Calculated properties

PdV7 (I4/mmm, no. 139) by DFT-r2SCAN → average volume per atom 13 Å³ per atom